Calculated properties

When Sn₃GeTe₃Se (R3m) is calculated with PBEsol, the volume is 29 Å³/atom.
We ran PET-MAD-S 1.6 (machine-learned potential) on Ga2Te3 (Cc) and found that its volume is 32 Å³/atom.